- alpha-quartz SiO$_2$, C$_{Si}$–K$_{i}$ pair, charge 0, spin 1/2, about C1 symmetry, nucleus: K with 7 O at 2.35 to 2.80 Å and 1 C at 3.04 Å, part of the defect, 3.04 Å from the atom with the most spin: HSE06 (remark: the isotropic part lacks core polarization) principal hyperfine constant A of ³⁹K with the least absolute value 3.15 MHz, potassium-39 hyperfine principal value, middle by magnitude 3.19 MHz, largest-magnitude principal value of the ³⁹K hyperfine tensor 3.88 MHz